A-type lanthana, oxygen-site phosphorus (4-fold site), with 16.7% phosphorus by DFT (PBEsol) (remark: doubtful: the moment doesn't fit the electron count, so bands are partly filled on this k-mesh) -> net magnetic moment of the simulation cell (spin only) 0.740 Bohr magnetons, maximum local spin moment 0.462 Bohr magnetons
Mg3 S1 Se2 in P3m1, (11-20)-oriented surface, 4.2 Å thick film by DFT (PBE) -> mean nearest-neighbour distance 2.443 angstrom, slab thickness d between the centres of the outermost atoms 2.562 angstrom, shortest interatomic distance d_min 2.374 angstrom